Calculated properties

With DFT (PBEsol), we obtain for Li2IrIn in F-43m, #216 a density of 8.81 g/cm³ and a states at Fermi level of 0.31 per eV per atom.